Formula & Case & Method & Remark & ¹¹⁵In quadrupolar coupling constant C_Q [MHz] & Asymmetry η$_Q$ of the quadrupole coupling tensor \\
\hline
amorphous form of InGaZnO$_4$ & In atom (bonded to 5 O; 3.82 Å from the defect) at interstitial H (charge -1; as H on metal; nearest metals Zn at 1.6 Å, Ga at 1.9 Å, Zn at 2.7 Å, Zn at 3.0 Å and Zn at 3.6 Å) & r²SCAN & such values missed their lab check, which had only other elements; a learned potential made the glass; usually not the lowest form at this charge & 194 & 0.24 \\